{"formula": "orthorhombic Al4GeSiS10", "sg": "Pmn21", "case": "+0.8% equibiaxial strain in (001)", "xc": "PBE", "largest Al–ligand distance in the first coordination shell [Å]": 2.610, "ε_zz (z normal to the (001) plane) [%]": -0.546}
{"formula": "monoclinic ordered Cd0.75Zn0.25Te", "sg": "Pm", "xc": "Stillinger-Weber (force field)", "lowest zone-center optical phonon frequency (negative if imaginary) [cm^-1]": 53.25}
{"formula": "TaSnSe4", "sg": "P-3m1", "xc": "PBEsol", "mean density of states in a window of roughly ±0.2 eV centred on E_F [states/eV per atom]": 0.343}
{"formula": "rhombohedral AlBN2", "sg": "R3m", "case": "+0.5% equibiaxial strain in (0001)", "xc": "PBE", "ε_zz (z normal to the (0001) plane) [%]": -0.143}
{"formula": "monoclinic TaWTiN3", "sg": "Cm", "case": "+1% strain applied along the [010] axis", "xc": "PBE", "a-axis lattice constant [Å]": 7.546, "unit-cell parameter b [Å]": 2.929, "c lattice constant [Å]": 5.741, "density [g/cm³]": 12.17, "⟨d_NN⟩ [Å]": 2.165, "shortest Ta–neighbor distance in the first coordination shell [Å]": 2.170}
{"formula": "Ga3Al2InN3P3", "sg": "P31m", "case": "+1.5% biaxial strain in the (11-20) plane", "xc": "PBEsol", "elastic strain energy [meV per atom]": 3.961, "mean in-plane stress σ_∥ (positive = tensile) [GPa]": 2.847}
{"formula": "orthorhombic Cd3In", "sg": "Immm", "case": "+0.8% strain applied along the [100] axis", "xc": "PBE+D3(BJ)", "atomic volume [Å3/atom]": 23.4}
{"formula": "rhombohedral ordered Zr0.75Ti0.25Zn2", "sg": "R3m", "case": "+0.75% strain applied along the [0001] axis", "xc": "CHGNet 0.3.0 (machine-learned potential)", "elastic strain energy [meV per atom]": 0.167, "uniaxial stress (tension positive) [GPa]": 0.416}